First-principles data

α-cristobalite SiO2 (101) with silanol number α_OH = 4.9 nm⁻² (single silanols), C atom (in C6H16MoN3; bonded to 3 H and C; one of 3 alike) of the adsorbed product of the step O-Mo(NtBu)2(NMe2)* → O-Mo(NtBu)(NMe2)(NH)* + Me2C=CH2 (earlier: Mo(NtBu)2(NMe2)2 binds at O-H and loses NMe2 as HNMe2), coverage 0.61 per nm² by PBEsol ΔSCF on r2SCAN+rVV10 geometries (remark: its lab check passed, but had no case like this; the product may have lower forms) → core-level C 1s binding energy (from the vacuum level of the adsorbate-free surface, calibrated to one measured line) 290.32 eV